Calculated properties

1. MoWTe₂S₂, 2D form: DFT (PBEsol) (remark: doubtful: it includes the strain energy of another functional's geometry) enthalpy of mixing from the two-dimensional end members WMoS₄ and WMoTe₄ of the same structure type 9.213 meV per atom
2. MoWTe₃S, 2D form: Stillinger-Weber (force field) enthalpy of mixing from the two-dimensional end members WMoS₄ and WMoTe₄ of the same structure type 23.27 meV per atom